Calculated properties

[r2SCAN meta-GGA] silver at the Σ19 (331)[1-10] symmetric tilt grain boundary in face-centered cubic copper, solute on the Cu site 1.8 Å away from the interface plane, boundary area of 1.11 nm² per solute atom (remark: this method missed its lab check): segregation energy from a substitutional site in bulk Cu (negative if bound) = -0.08 eV